monoclinic HfO2(-111) hydroxylated to 2.3 bridged and 2.3 terminal OH groups/nm², O atom (bonded to N, and to Hf of the surface) of intact adsorbed Co(CO)3(NO), coverage 0.76 per nm² by r2SCAN ΔSCF on r2SCAN+rVV10 geometries (remark: its lab check passed, but had no case like this; a bond of the surface opens) → O 1s core-level binding energy (CLBE, from the surface's pre-adsorption vacuum level, aligned to one measured peak) 537.88 eV, O 1s BE shift from the substrate signal 2.68 eV, initial-state component of the O 1s binding energy shift with respect to the substrate line 2.75 eV, final-state (screening) contribution to the O 1s binding energy shift from the substrate line -0.07 eV